1. Pb2CdTe3 [Immm]: PBEsol incompressibility 47 GPa
2. TaCo4Ag [F-43m], neutral Ag vacancy (V_Ag), cell size N_atoms = 24: HSE06 (remark: doubtful: the cells may be in different spin or electronic states, so their differences needn't come from the stated change) DOS near EF (about ±0.4 eV) 0.360 states/eV per atom, spin polarisation in the vicinity of the Fermi level -5.81 %, total magnetic moment per cell 24.98 Bohr magnetons, largest local spin magnetic moment μ_spin 2.023 Bohr magnetons
3. Zr3Ti3GaSb2 [P-62m], neutral Ti antisite on the Sb site (Ti_Sb), cell size N_atoms = 27: PBEsol DOS near EF (about ±0.4 eV) 0.840 states/eV per atom
4. (001)-oriented Ru5Pt4 surface [I4/mmm], 7.6 Å slab: PBEsol workfunction 5.38 eV
5. wurtzite GaN [P63mc]: PBEsol+U+SOC theoretical max. energy gap near EF 1.892 eV, theoretical HOMO-LUMO energy gap ΔEHL 1.892 eV; vs experimental value: band gap 3.4 eV (wurtzite, at Γ)
6. (101)-oriented TaNb2Ge2 surface [P4/mbm], 9.4 Å slab: r2SCAN+SOC (remark: doubtful: it includes the strain energy of another functional's geometry) specific surface energy 2.16 J m⁻²
7. PtGeTe [Pca2_1]: r2SCAN cell length a 6.291 Å, cell length b 6.342 Å, lattice parameter c 6.277 Å, crystal density 10.48 g/cm3, average distance from each atom to its closest neighbor 2.565 Å, min. internuclear distance 2.511 Å
8. (11-20)-oriented CsScGeBr6 surface [P312], 14.0 Å slab: PET-OMat-S (machine-learned potential) specific surface energy 0.08 J m⁻²
9. SnTeS4 [P2/m], two-dimensional crystal, 2 layers thick: HSE06+D3 theoretical E_gap 1.38 eV
10. Ga5AlP2As4 [Cm]: r2SCAN average distance from P to its 4 nearest neighbors 2.380 Å
11. AgCu2Al2 [P4/mbm], neutral Al antisite on the Ag site (Al_Ag), 40-atom host supercell, chemical potentials taken from the elemental phases: vdW-DF2 (remark: doubtful: it includes the strain energy of another functional's geometry) energy of formation 0.21 eV
12. Co2Pt3Ni4 [C2/m], (100) surface, 10.4 Å film: HSE06 total magnetic moment per atom 1.01 μB per atom
13. (100)-oriented ScZnSn surface [Pnma], 13.3 Å slab: r2SCAN specific surface energy 1.25 J m⁻²
14. Hf2VRh5 [Pbam], Zr at the Hf position (Zr_Hf), substitution level 1/8: r2SCAN cell length a 5.504 Å, cell length b 10.72 Å, lattice parameter c 4.134 Å, mean dopant–neighbour distance over the 12 closest atoms 2.827 Å, relative change in volume per atom 0.170 %
15. (11-20)-oriented WRuB4 surface [P-6m2], 4.4 Å slab: PBEsol DOS near EF (about ±0.2 eV) 0.467 states/eV per atom
16. (11-20)-oriented AuIn2Sn2Sb surface [R-3m], 10.7 Å slab: PET-OMAD-S (machine-learned potential) specific surface energy 0.34 J m⁻²